Task: estimate the diffusion Monte Carlo on cohesion (with LDA's fixed nodes, against r2SCAN) result for LiB2C5N (Pnma, No. 62).
Answer: DMC correction to E_coh -0.04 eV atom⁻¹

Task: estimate the diffusion Monte Carlo on cohesion (with LDA's fixed nodes, against r2SCAN+rVV10) result for SrC2-II (C2/c, No. 15).
Answer: DMC correction to E_coh -0.11 eV atom⁻¹

Task: estimate the diffusion Monte Carlo on cohesion (with LDA's fixed nodes, against r2SCAN) result for Sb2O5 (C2/c, No. 15).
Answer: DMC correction to E_coh 0.11 eV atom⁻¹

Task: estimate the diffusion Monte Carlo on cohesion (with LDA's fixed nodes, against r2SCAN+rVV10) result for B6Sb (R-3m).
Answer: DMC correction to E_coh -0.25 eV atom⁻¹

Task: estimate the diffusion Monte Carlo on cohesion (with LDA's fixed nodes, against r2SCAN) result for Zn2PN3 (Cmc21).
Answer: DMC correction to E_coh 0.01 eV atom⁻¹

Q: What does diffusion Monte Carlo on cohesion (with LDA's fixed nodes, against r2SCAN) give for K4BeP2 (Fdd2, No. 43)?
A: The DMC correction to E_coh is -0.05 eV atom⁻¹.

Q: What does diffusion Monte Carlo on cohesion (with LDA's fixed nodes, against r2SCAN) give for Mg3SbP (R3c, No. 161)?
A: The DMC correction to E_coh is -0.11 eV atom⁻¹.

Q: What does diffusion Monte Carlo on cohesion (with LDA's fixed nodes, against r2SCAN) give for BeB12N2 (R-3m)?
A: The DMC correction to E_coh is -0.16 eV atom⁻¹.

Task: estimate the diffusion Monte Carlo on cohesion (with LDA's fixed nodes, against r2SCAN+rVV10) result for Sc2S3 (C2/m, No. 12).
Answer: DMC correction to E_coh -0.32 eV atom⁻¹

Q: What does diffusion Monte Carlo on cohesion (with LDA's fixed nodes, against r2SCAN) give for RbLiC2 (P4/nmm)?
A: The DMC correction to E_coh is 0.05 eV atom⁻¹.

Task: estimate the diffusion Monte Carlo on cohesion (with LDA's fixed nodes, against r2SCAN) result for LiBe3AlC2H2 (P6_3mc, No. 186).
Answer: DMC correction to E_coh -0.13 eV atom⁻¹

Task: estimate the diffusion Monte Carlo on cohesion (with LDA's fixed nodes, against r2SCAN) result for alpha-B6O.
Answer: DMC correction to E_coh -0.17 eV atom⁻¹

Q: What does diffusion Monte Carlo on cohesion (with LDA's fixed nodes, against r2SCAN+rVV10) give for MgAl2SiN4 (Pmn2_1, No. 31)?
A: The DMC correction to E_coh is -0.10 eV atom⁻¹.

Q: What does diffusion Monte Carlo on cohesion (with LDA's fixed nodes, against r2SCAN) give for Ba2MgO3 (C2/c, No. 15)?
A: The DMC correction to E_coh is -0.06 eV atom⁻¹.

Task: estimate the diffusion Monte Carlo on cohesion (with LDA's fixed nodes, against r2SCAN) result for BN (P63/mmc).
Answer: DMC correction to E_coh -0.07 eV atom⁻¹

Task: estimate the diffusion Monte Carlo on cohesion (with LDA's fixed nodes, against r2SCAN) result for Cs4(CN)Br3 (R3m, No. 160).
Answer: DMC correction to E_coh 0.09 eV atom⁻¹

Q: What does diffusion Monte Carlo on cohesion (with LDA's fixed nodes, against r2SCAN) give for MgB2C2 (Cmce, No. 64)?
A: The DMC correction to E_coh is -0.12 eV atom⁻¹.

Task: estimate the diffusion Monte Carlo on cohesion (with LDA's fixed nodes, against r2SCAN) result for MgB2C6 (P2_1/c, No. 14).
Answer: DMC correction to E_coh -0.12 eV atom⁻¹

Task: estimate the diffusion Monte Carlo on cohesion (with LDA's fixed nodes, against r2SCAN) result for Sc4C3 (I-43d, No. 220).
Answer: DMC correction to E_coh -0.24 eV atom⁻¹

Q: What does diffusion Monte Carlo on cohesion (with LDA's fixed nodes, against r2SCAN) give for α-AlF3 (R-3c, No. 167)?
A: The DMC correction to E_coh is 0.04 eV atom⁻¹.

Q: What does diffusion Monte Carlo on cohesion (with LDA's fixed nodes, against r2SCAN) give for Cs5Se2I (I4/mcm, No. 140)?
A: The DMC correction to E_coh is 0.12 eV atom⁻¹.

Task: estimate the diffusion Monte Carlo on cohesion (with LDA's fixed nodes, against r2SCAN) result for LiPN2 (I-42d, No. 122).
Answer: DMC correction to E_coh -0.02 eV atom⁻¹

Q: What does diffusion Monte Carlo on cohesion (with LDA's fixed nodes, against r2SCAN+rVV10) give for B2AsP (I-42d, No. 122)?
A: The DMC correction to E_coh is -0.19 eV atom⁻¹.

Task: estimate the diffusion Monte Carlo on cohesion (with LDA's fixed nodes, against r2SCAN) result for chalcopyrite NaPN2.
Answer: DMC correction to E_coh 0.00 eV atom⁻¹

Q: What does diffusion Monte Carlo on cohesion (with LDA's fixed nodes, against r2SCAN) give for MgAlBO4 (Pnma, No. 62)?
A: The DMC correction to E_coh is -0.03 eV atom⁻¹.

Task: estimate the diffusion Monte Carlo on cohesion (with LDA's fixed nodes, against r2SCAN+rVV10) result for wurtzite MgTe (P63mc).
Answer: DMC correction to E_coh -0.09 eV atom⁻¹

Q: What does diffusion Monte Carlo on cohesion (with LDA's fixed nodes, against r2SCAN+rVV10) give for SrBC2 (Pnma)?
A: The DMC correction to E_coh is -0.21 eV atom⁻¹.

Q: What does diffusion Monte Carlo on cohesion (with LDA's fixed nodes, against r2SCAN) give for Cs2SiSb2 (Ibam, No. 72)?
A: The DMC correction to E_coh is 0.04 eV atom⁻¹.

Task: estimate the diffusion Monte Carlo on cohesion (with LDA's fixed nodes, against r2SCAN) result for CsKSe (Pnma, No. 62).
Answer: DMC correction to E_coh 0.10 eV atom⁻¹

Task: estimate the diffusion Monte Carlo on cohesion (with LDA's fixed nodes, against r2SCAN) result for B4C (Cm).
Answer: DMC correction to E_coh -0.09 eV atom⁻¹

Task: estimate the diffusion Monte Carlo on cohesion (with LDA's fixed nodes, against r2SCAN) result for wurtzite BeO (P63mc).
Answer: DMC correction to E_coh -0.19 eV atom⁻¹

Task: estimate the diffusion Monte Carlo on cohesion (with LDA's fixed nodes, against r2SCAN) result for CaC2 (I4/mmm, No. 139).
Answer: DMC correction to E_coh -0.04 eV atom⁻¹